1. ZrCuGeSb (P4/nmm): DFT (r2SCAN) product of resistivity and electron mean free path along the least favourable axis 109 ×10⁻¹⁶ Ω m²
2. Nd2RhSi3 (P6/mmm): DFT (r2SCAN) product of resistivity and electron mean free path along the least favourable axis 25.5 ×10⁻¹⁶ Ω m²
3. Ca2YRh9 intermetallic (R-3m): DFT (r2SCAN) product of resistivity and electron mean free path along the least favourable axis 26.6 ×10⁻¹⁶ Ω m²
4. Sm5Si3C (P63/mcm): DFT (r2SCAN) product of resistivity and electron mean free path along the least favourable axis 74.9 ×10⁻¹⁶ Ω m²
5. NbWMo14 (P4/mmm): DFT (r2SCAN) product of resistivity and electron mean free path along the least favourable axis 8.74 ×10⁻¹⁶ Ω m²
6. Sr2Cu2Ga3 intermetallic (C2/m): DFT (r2SCAN) product of resistivity and electron mean free path along the least favourable axis 25.4 ×10⁻¹⁶ Ω m²
7. Ca3Ag4 intermetallic (R-3): DFT (r2SCAN) product of resistivity and electron mean free path along the least favourable axis 21.9 ×10⁻¹⁶ Ω m²
8. La2Ni3Ge5 (lanthanum nickel germanide) (Ibam): DFT (r2SCAN) product of resistivity and electron mean free path along the least favourable axis 39.4 ×10⁻¹⁶ Ω m²
9. CeIr2Ge2 (cerium iridium germanide) (P4/nmm): DFT (r2SCAN) product of resistivity and electron mean free path along the least favourable axis 50.3 ×10⁻¹⁶ Ω m², charge-current spin polarization Pj -22 %
10. Ti5PdZn2 intermetallic (I4/mmm): DFT (r2SCAN) product of resistivity and electron mean free path along the least favourable axis 138 ×10⁻¹⁶ Ω m²
11. CaCo2GeN (Cmcm): DFT (r2SCAN) product of resistivity and electron mean free path along the least favourable axis 30.8 ×10⁻¹⁶ Ω m²
12. YRh4ZnIn2 intermetallic (P4/mmm): DFT (r2SCAN) product of resistivity and electron mean free path along the least favourable axis 28.8 ×10⁻¹⁶ Ω m²